DFT results

We ran r²SCAN+rVV10 on a surface O atom (bonded to 3 Hf, and to W of the adsorbate; 1.4 Å below the adsorbate-free surface's top heavy atom) beside the adsorbed product of the step O-W(NtBu)2(NMe2)* + H2O → O-W(NtBu)2(OH)* + HNMe2 (earlier: W(NtBu)2(NMe2)2 binds at O-H and loses NMe2 as HNMe2) on surface-hydroxylated m-HfO2(-111) (2.3 OH_t and 2.3 OH_br per nm²) (adsorbed at an areal density of 0.76/nm²) (remark: the product may have lower forms) and found that its O-Hf bond length (min) is 2.21 Å, its largest bonded O–Hf distance is 2.24 Å and its distance from surface O to the bonded W atom of the adsorbate is 2.12 Å.